{"formula": "tetragonal NiCu2GeP4", "sg": "I-4", "xc": "r2SCAN+rVV10", "atomic volume [Å3/atom]": 17}
{"formula": "rhombohedral Cd3IrO6", "sg": "R-3", "xc": "r2SCAN", "E_form [eV/atom]": -1.0}
{"formula": "monoclinic YIn3N4", "sg": "P2/m", "xc": "r2SCAN", "volumetric mass density [g/cm³]": 6.58, "signed distance to the hull of all other phases (positive above) [meV atom⁻¹]": 204, "cohesion energy [eV/atom]": 4.17, "DOS at the Fermi level [per eV per atom]": 0.01}
{"formula": "tetragonal VCoAl2(102) surface", "sg": "P4/mmm", "xc": "r2SCAN", "γ_surf [J/m²]": 1.9}
{"formula": "orthorhombic Ir2OS3", "sg": "Pbca", "xc": "r2SCAN+rVV10", "atomic volume [Å3/atom]": 15}
{"formula": "triclinic GaSnTaS5", "sg": "P1", "xc": "r2SCAN+rVV10", "atomic volume [Å3/atom]": 22}
{"formula": "hexagonal Sc2Mn3Fe(0001) surface", "sg": "P63/mmc", "xc": "PBEsol", "electron work function [eV]": 2.9}
{"formula": "B2 TiZn", "xc": "PBEsol", "E_form [eV/atom]": -0.2}
{"formula": "Pt2CrTiO6", "sg": "Pm", "xc": "r2SCAN+U", "net magnetic moment μ [Bohr magnetons per atom]": 0.0}
{"formula": "MgNi10Fe14O32", "sg": "C2/m", "xc": "r2SCAN", "computed energy gap [eV]": 0.2}
{"formula": "FePO4", "sg": "C2221", "case": "interstitial Li", "xc": "r2SCAN+U", "Li binding energy (one added atom) [eV]": 2.92, "voltage for inserting one lithium atom [V]": 2.92, "partial atomic volume of a single added Li atom [Å³]": -10.5, "change in total cell magnetisation on addition of one lithium atom [Bohr magnetons]": 1}
{"formula": "monoclinic FeOsO4", "sg": "P2/c", "xc": "r2SCAN+U", "net magnetic moment μ [Bohr magnetons per atom]": 0.3}
{"formula": "monoclinic CuNiCoFeO4", "sg": "P21/m", "xc": "r2SCAN+U", "highest magnetic moment on any atom [Bohr magnetons]": 4.00, "magnetic polarization J [T]": 0.00, "energy by which FM order is favored over the best competing order [meV per magnetic atom]": -77}
{"formula": "tetragonal GaTaO4", "sg": "I41/a", "xc": "r2SCAN", "computed direct band gap [eV]": 4.14}
{"formula": "Rh2GeS5", "sg": "C2", "xc": "r2SCAN+rVV10", "E_form [eV/atom]": -0.5}
{"formula": "orthorhombic CuGaSi2", "sg": "Cmmm", "xc": "r2SCAN", "volumetric mass density [g/cm³]": 4.66, "signed distance to the hull of all other phases (positive above) [meV atom⁻¹]": 55, "cohesion energy [eV/atom]": 4.02, "DOS at the Fermi level [per eV per atom]": 0.14}